At the level of a mean-field microkinetic model on r2SCAN+rVV10//rev-vdW-DF2 (worse than guessing on published processes), Rh deposition on a Rh(211) substrate by thermal ALD with sequential exposures to Rh(C5H5)(1,3-C4H6) and O2 (doses: 10 Pa for 2 s then 100 Pa for 10 s, with 5 s purges) (remark: this model missed its lab check; every site acts as a step edge in the model; the precursor already loosens a ligand as it lands; the model has no sink for the precursor's carbon, so any that stays limits growth; crowding rests on a rough rule; saturation is unsure, as dense layers rebuild the surface; the slab's lower magnetic state isn't used; no growth of Rh, with solid Rh2O3 favoured; that may be false, as this functional puts deposition too far uphill) shows a net Rh growth per cycle (100 °C) of 0.00 atoms/nm².